crystal & space group & case & functional & remark & result \\
\hline
(10-10)-oriented C14 CaMg2 surface & - & 10.8 Å thin film & DFT (r2SCAN) & doubtful & mean density of states in a window of roughly ±0.2 eV centred on EF 0.796 states/eV per atom \\
Cd4Te3S & P-43m & - & PET-OMat-S (machine-learned potential) & - & volume per atom 33.6 Å³ per atom \\
InGaAsSb & R3m & neutral antimony-on-arsenic antisite defect, 28 atoms/cell & DFT-PBEsol & - & mean outward displacement of first-shell atoms from the defect site 0.137 Å; maximum host-atom displacement 0.145 Å \\
W2S3Se & Cm & sheet, 2 layers & PBE+D3(BJ) & - & cleavage energy Ecl 0.59 J/m^2 \\